First-principles data

With r2SCAN+rVV10, we obtain for the reaction InCl(g) → InCl* (adsorption of a growth species) on clean GaP(001)-2×4 with mixed dimers (cell area 2.36 nm²) (remark: charges from the smooth valence density) a Bader charge of the adsorbed In atom of 0.60 e and a Bader charge of the adsorbed Cl atom of -0.65 e.